First-principles data

As2CaLaPd2 [No. 164] was studied in optB88-vdW, where its E_form equals -1.15 eV per atom.

GeZn2Zr [No. 123] was studied in SCAN+rVV10, where its E_form equals -0.47 eV per atom.

Within PET-OMAD-S (machine-learned potential), AgAu2Sn2 [No. 164] is found to have an E_form of -0.11 eV per atom.

Hg3S2Se2Zn [No. 35] was studied in GGA-PBEsol, where its E_form equals -0.32 eV per atom.

Hg2MgTe5Zn2 [No. 44] was studied in TM (remark: doubtful: it includes the strain energy of another functional's geometry), where its E_form equals -0.31 eV per atom.

Within r²SCAN, CoRh2Ta [No. 123] is found to have an E_form of -0.43 eV per atom.

SSe3Sn4Te4 [No. 8] was studied in TM (remark: doubtful: it includes the strain energy of another functional's geometry), where its E_form equals -0.22 eV per atom.

Within r2SCAN+D3(BJ), AlCY [No. 63] is found to have an E_form of -0.57 eV per atom.

Within HSE, ScIrCoGa [F-43m] is found to have an E_form of -0.67 eV per atom.

Within GGA-PBEsol, Ba2CdO3 [No. 164] (remark: doubtful: two programs disagree under PBEsol) is found to have an E_form of -2.02 eV per atom.

S6Se2SnW3 [No. 156] was studied in r2SCAN+D3(BJ), where its E_form equals -0.65 eV per atom.

Sc3Ti2GaCo6 [Immm] was studied in vdW-DF-C09 (remark: doubtful: it includes the strain energy of another functional's geometry), where its E_form equals -0.42 eV per atom.